With r2SCAN, we obtain for ordered Mg₀.₅Cd₀.₅S (#1) an effective mass of electrons at an angle of 10° to [111] of 0.22 m_e, an effective mass of electrons at an angle of 24° to [101̄] of 0.24 m_e and an effective mass of electrons at an angle of 20° to [11̄0] of 0.25 m_e.
Calculations on Ho₂NBrCl₂ (#12) with r²SCAN+rVV10 yield an electron effective mass along the b axis of 0.72 m_e, an effective mass of electrons at an angle of 2° to [101̄] of 1.1 m_e and an effective mass of electrons at an angle of 25° to [101] of 2.4 m_e.
Calculations on C₂₅H₃₂F₆NO₂PRu (#1) with r²SCAN+rVV10 yield an electron effective mass at 3° from the b axis of 1.5 m_e and a m_e* at 5° from the (100) plane normal of 5.6 m_e.
With r2SCAN, we obtain for NaAcFeH₆ (#156) a m_n* parallel to the (001) plane of 0.98 m_e and a c-axis electron effective mass of 1.3 m_e.
Calculations on CsBeUN₃ (#11) with r2SCAN yield an electron effective mass along the b axis of 3.4 m_e, a m_e* at 9° from the (100) plane normal of 7.9 m_e and a m_e* (9° from [001]) of 12 m_e.
With r²SCAN+U, we obtain for Fe₃O₂(BO₃) ludwigite (#62) an electron effective mass along the b axis of 23 m_e and an electron effective mass along a of 44 m_e.
Calculations on ZnSiF₆·6H₂O (#148) with r²SCAN+rVV10 yield a m_n* parallel to the (001) plane of 0.54 m_e and a c-axis electron effective mass of 0.53 m_e.
Calculations on LiWMoO₃(PO₄)₂ (#8) with r²SCAN+U yield an electron effective mass along the b axis of 3.0 m_e, an effective mass of electrons at an angle of 4° to [101] of 12 m_e and an electron effective mass along [101̄] of 18 m_e.
With r²SCAN+rVV10, we obtain for AuNpO₂(TeO₃)₂ (#12) a m_e* (10° from [001]) of 46 m_e.
Calculations on LaCr₃(BO₃)₄ (lanthanum chromium borate) (#155) with r²SCAN+U yield a m_n* parallel to the (001) plane of 3.1 m_e and a c-axis electron effective mass of 5.9 m_e.
With r2SCAN, we obtain for NaNdP₂S₆ (#2) an effective mass of electrons at an angle of 13° to [011̄] of 0.97 m_e, a m_e* at 13° from the (100) plane normal of 1.3 m_e and an effective mass of electrons at an angle of 19° to [011] of 2.0 m_e.
Calculations on Na₂MnRh₂Se₆ (#12) with r2SCAN yield an electron effective mass along the b axis of 1.7 m_e, an electron effective mass at 2° from the a axis of 2.1 m_e and a m_e* (2° from c*) of 2.5 m_e.
Calculations on RbAgS (Cmcm) with r²SCAN+rVV10 yield a c-axis electron effective mass of 0.36 m_e, an electron effective mass along the b axis of 0.61 m_e and an electron effective mass along a of 1.2 m_e.
Calculations on LaAg(CO₃)₂ (#15) with r2SCAN yield an effective mass of electrons at an angle of 16° to [101] of 0.62 m_e, an electron effective mass along the b axis of 0.95 m_e and an effective mass of electrons at an angle of 3° to [101̄] of 1.1 m_e.
Calculations on Zr₂TiSnO₈ (#3) with r2SCAN yield an effective mass of electrons at an angle of 13° to [101̄] of 1.1 m_e, an effective mass of electrons at an angle of 17° to [101] of 3.9 m_e and an electron effective mass along the b axis of 14 m_e.
With r²SCAN+rVV10, we obtain for C₉H₆Cu₃O₉ (#11) an electron effective mass along the b axis of 3.9 m_e, a m_e* at 24° from the (100) plane normal of 8.5 m_e and an effective mass of electrons at an angle of 7° to [101̄] of 19 m_e.